First-principles data

Mg at the Σ19 (331) symmetric tilt boundary about the [1-10] axis in fcc Cu, substituting on the most compressed Cu site, one solute atom per 1.11 nm² by DFT-r2SCAN (remark: this method missed its lab check) → solute segregation energy, referenced to a substitutional site in bulk Cu (negative values favour segregation) 0.18 eV